IrCuB (Fdd2, #43) by r2SCAN => bulk modulus 202 GPa
Dion–Jacobson rubidium calcium niobate by r2SCAN => bulk modulus 100 GPa
Al5Se8 (F-43m) by r2SCAN+rVV10 => bulk modulus 61 GPa
Ca2V3O8 (C2/m, #12) by r2SCAN+U+rVV10 => bulk modulus 135 GPa
BaMg4Ag (Pmma) by r2SCAN => bulk modulus 30 GPa
Ca3SbN (P63/mmc) by r2SCAN+rVV10 => bulk modulus 55 GPa
ZnH3CPO4 (R-3) by r2SCAN => bulk modulus 33 GPa
M'-YTaO4 (P2/c) by r2SCAN => bulk modulus 157 GPa
In2Zr3Te6 (C2/m, #12) by r2SCAN => bulk modulus 30 GPa
BeCN2 (I-4m2, #119) by r2SCAN => bulk modulus 126 GPa
Ba2HfTiO6 (P4mm) by r2SCAN => bulk modulus 154 GPa
La4Ru3 (C2/m) by r2SCAN => bulk modulus 62 GPa
MgNi2-type ZrFe2 by r2SCAN => bulk modulus 135 GPa [experiment: ZrFe2 (Fd-3m): bulk modulus 148.2 GPa]
Zn3CrO6 (P-1, #2) by r2SCAN+rVV10 => bulk modulus 98 GPa
melilite-type Y2Be2GeO7 by r2SCAN => bulk modulus 165 GPa
Ca2FePtO6 (P21/c) by r2SCAN+U => bulk modulus 172 GPa